* thiophene adsorbed on Ru(0001), with a full layer of H in fcc hollows, coverage 0.99 per nm², intact: vdW-DF2 (remark: not checked against measurements) adsorption energy (negative if bound) -0.41 eV
* CF2 adsorbed on fluorinated monoclinic HfO2(-111), with 18.3 F per nm², coverage 0.76 per nm², intact: r2SCAN+rVV10 (remark: not checked against measurements; the surface is metastable, as it has a lower form) adsorption energy (negative if bound) -1.03 eV
* Al(N(CH3)2)Cl2/RuAl(100) (Al-terminated): optB88-vdW//rev-vdW-DF2 (remark: the same calculation in rev-vdW-DF2 missed its lab check) adsorption energy (negative if bound) -2.96 eV, formation energy (against Al(s), CH4(g), NH3(g), HCl(g) and H2(g)) -3.80 eV
* F2 adsorbed on freestanding monolayer h-BN, molecularly adsorbed at 0.74 per nm²: HSE06-D3//r2SCAN+rVV10 (remark: not checked against measurements; at best metastable, as a reacted form is lower in r2SCAN+rVV10) adsorption energy (negative if bound) 0.09 eV
* dicobalt hexacarbonyl tert-butylacetylene adsorbed on amorphous SiO2 with 4.1 OH per nm², molecularly adsorbed at 0.69 per nm²: HSE06-D3//r2SCAN+rVV10 (remark: the same calculation in r2SCAN+rVV10 missed its lab check; one small patch, and a learned potential made the glass; the surface is metastable, as it has a lower form) adsorption energy (negative if bound) -1.11 eV
* HNEtMe adsorbed on β-Si3N4(0001) with 6.0 NH2 and 6.0 NH per nm², molecularly adsorbed at 0.67 per nm²: RPBE-D3//r2SCAN+rVV10 (remark: not checked against measurements) adsorption energy (negative if bound) -0.48 eV
* pyridine adsorbed on hydroxylated bixbyite Y2O3(111), with 3.1 bridging OH per nm², molecularly adsorbed at 0.52 per nm²: HSE06-D3//r2SCAN+rVV10 (remark: not checked against measurements) adsorption energy (negative if bound) -1.20 eV
* SiCl4 adsorbed on fluorinated rutile TiO2(110) with 5.2 terminal and 5.2 bridging F per nm², molecularly adsorbed at 0.87 per nm²: HSE06-D3//r2SCAN+rVV10 (remark: not checked against measurements; depends on the slab's thickness; the surface is metastable, as it has a lower form) adsorption energy (negative if bound) -0.53 eV
* CH3F adsorbed on Al/Rh-terminated RhAl(110): r2SCAN+rVV10//rev-vdW-DF2 (remark: the same calculation in rev-vdW-DF2 missed its lab check) adsorption energy (negative if bound) -0.30 eV, formation energy (against CH4(g), HF(g) and H2(g)) 0.90 eV
* SF6 adsorbed on Si(100)-(2×1) with one NH2 and one H per dimer, all NH2 on the same side of the row, molecularly adsorbed at 0.85 per nm²: HSE06-D3//r2SCAN+rVV10 (remark: not checked against measurements; at best metastable, as a reacted form is lower in r2SCAN+rVV10) adsorption energy (negative if bound) -0.21 eV
* O adatom on Cl-terminated Ge(111), each top Ge atom bearing one Cl, areal density of adsorbates: 0.80 nm⁻²: r2SCAN+rVV10 (remark: not checked against measurements; a bond of the surface opens) adsorption energy (negative if bound) -4.36 eV, adsorption energy (against half a free O2 molecule) -1.53 eV
* N2H4 on Ir(211): r2SCAN+rVV10//rev-vdW-DF2 (remark: the same calculation in rev-vdW-DF2 missed its lab check) adsorption energy (negative if bound) -2.34 eV, formation energy (against NH3(g) and H2(g)) -0.29 eV
* SiH3(NiPr2) adsorbed on fluorinated α-Al2O3(0001), with 15.3 bridging F per nm², coverage 0.73 per nm², intact: r2SCAN+rVV10 (remark: not checked against measurements) adsorption energy (negative if bound) -0.45 eV
* SiMe3(OMe) adsorbed on bare α-MoO3(010), molecularly adsorbed at 0.77 per nm²: r2SCAN+rVV10 (remark: not checked against measurements; at best metastable, as a reacted form is lower in r2SCAN+rVV10) adsorption energy (negative if bound) -0.36 eV
* HexSH adsorbed on Mo(110), with half a layer of O in threefold hollows (2×1), coverage 0.89 per nm², intact: r2SCAN+rVV10 (remark: not checked against measurements; at best metastable, as a reacted form is lower in r2SCAN+rVV10) adsorption energy (negative if bound) -1.63 eV
* CH3OH on Si-terminated tetragonal MoSi2(112): rev-vdW-DF2 (remark: this method missed its lab check) adsorption energy (negative if bound) -0.70 eV, formation energy (against CH4(g), H2O(g) and H2(g)) 0.47 eV
* CoCp(CO)2 adsorbed on bare amorphous InGaZnO4, molecularly adsorbed at 0.86 per nm²: rev-vdW-DF2//r2SCAN+rVV10 (remark: not checked against measurements; one small patch, and a learned potential made the glass; a bond of the surface opens) adsorption energy (negative if bound) -1.97 eV
* atomic O adsorbed on diamond(111), with one H on each top C atom, areal density of adsorbates: 1.14 nm⁻²: RPBE-D3//r2SCAN+rVV10 (remark: not checked against measurements; the gap nearly closes, so it's sensitive to the cell and method; at best metastable, as a reacted form is lower in r2SCAN+rVV10) adsorption energy (negative if bound) -0.60 eV, adsorption energy (against half a free O2 molecule) 2.30 eV
* TiCl4 adsorbed on fluorinated hexagonal La2O3(0001), with 15.0 F per nm², molecularly adsorbed at 0.83 per nm²: RPBE-D3//r2SCAN+rVV10 (remark: not checked against measurements; one of several forms of this termination; the surface is metastable, as it has a lower form) adsorption energy (negative if bound) -0.42 eV
* cyclo[C(CH2CH3)CH2CH2CH2CH] adsorbed on Ni-terminated δ-Ni2Si(100) (axes b < a < c): rev-vdW-DF2 (remark: this method missed its lab check) adsorption energy (negative if bound) -1.64 eV, formation energy (against CH4(g) and H2(g)) 4.24 eV
* SiH3(NMe2) adsorbed on Si0.5Ge0.5(100)-(2×1), with one Cl on each dimer atom, molecularly adsorbed at 0.82 per nm²: ωB97M-V//r2SCAN+rVV10 (remark: not checked against measurements; one random arrangement of the alloy) adsorption energy (negative if bound) -0.34 eV
* hydroxylated wurtzite ZnO(0001) (5.6 bridging OH per nm²) with adsorbed H2O, molecularly adsorbed at 0.92 per nm²: r2SCAN+rVV10 (remark: not checked against measurements; the slab has an unscreened polarization field; a bond of the surface opens) adsorption energy (negative if bound) -1.16 eV
* Al(CH3CH(CH2)CH3)2(acac) adsorbed on Al/Sc-terminated Al3Sc(111), acac: acetylacetonate: r2SCAN+rVV10//rev-vdW-DF2 (remark: the same calculation in rev-vdW-DF2 missed its lab check) adsorption energy (negative if bound) -1.70 eV, formation energy (against Al(s), CH4(g), H2O(g) and H2(g)) 8.07 eV
* MoBr4 on Si-terminated Mo3Si(110): rev-vdW-DF2 (remark: this method missed its lab check) adsorption energy (negative if bound) -3.60 eV, formation energy (against Mo(s), HBr(g) and H2(g)) -4.42 eV